r2SCAN gives Pb<sub>2</sub>Ti<sub>4</sub>O<sub>9</sub>F<sub>2</sub> [C2/m, monoclinic] an average vibrational frequency of the lead atoms of 68 cm-1, an average vibrational frequency of the titanium atoms of 313 cm-1, an average vibrational frequency of the oxygen atoms of 414 cm-1 and an average vibrational frequency of the fluorine atoms of 237 cm-1.
HSE06 gives AlVMoO<sub>6</sub> [P4<sub>2</sub>nm, tetragonal] a high-frequency dielectric constant of 6.14, a refractive index of 2.48, a birefringence δ of 0.090, a sub-gap reflectivity R of 0.180 and an electronic part of the polarisability (α<sub>el</sub>) of 13.5 Å³ per formula unit.